First-principles data

crystal  symmetry  method  remark  formation energy [eV atom⁻¹]
ordered Tl2PtSTe0.5Se0.5  #8  HSE06  -  -0.4
NiAuCu2  R3m  BLYP  -  0.1
Ba2Au3Ga  #25  r2SCAN+rVV10  doubtful: it includes the strain energy of another functional's geometry  -0.7
HfAgGa2  #123  r²SCAN  -  -0.3
ordered In2.5Al0.5P2Bi  #156  LDA  -  -0.1
Ti3Ge4Si2  C222  vdW-DF3-opt1  doubtful: it includes the strain energy of another functional's geometry  -0.5
CuYSn  P63mc  LDA  -  -0.7
MnZn3Se4  #215  revTPSS  doubtful: it includes the strain energy of another functional's geometry  -0.5
ordered Ga0.4Al0.6As  #44  PBEsol  -  -0.4
ordered LaCuAl2.5Ga0.5  #38  HSE06  -  -0.6
ScZrRuCu  #99  MACE-MPA-0 (machine-learned potential)  -  -0.4
Ti3VGa2N2  #156  LDA  doubtful: it includes the strain energy of another functional's geometry  -1.3